Calculations on TiAu5As (P4/mmm) with PET-OMat-S (machine-learned potential) yield an atomic volume of 19.1 Å3/atom.
Calculations on CdZrO3 (cadmium zirconate) (R-3, #148) (on the lattice of NiZrO3) with HSE12s yield a calculated bandgap of 5.78 eV.
Calculations on CdGa2N2O4Zn3 (P1, #1) (+1.5% uniaxial strain along [100]) with PBEsol yield a hole effective mass (harmonic mean over directions) of 0.378 m_0, a ΔE vs. the undeformed cell of 1.655 meV/atom and an applied uniaxial stress (σ > 0 for tension) of 3.012 GPa.
With r2SCAN, we obtain for Ti3Ag2 intermetallic (I4/mmm, #139) an incompressibility of 121 GPa.